DFT results

formula  symmetry  case  method  remark  ω_max(Γ) [cm^-1]
Al5N2As3  R3m  -  SevenNet-0 (machine-learned potential)  without LO-TO splitting  637
Rh2PtAl  P4/mmm  -  DFT-PBEsol  without LO-TO splitting  262
CdHgS2  R3m  -  Stillinger-Weber (force field)  without LO-TO splitting  375
intermetallic NiCuIn4  P4/mmm  using the NiAgIn4 cell parameters  DFT-r2SCAN  without LO-TO splitting  163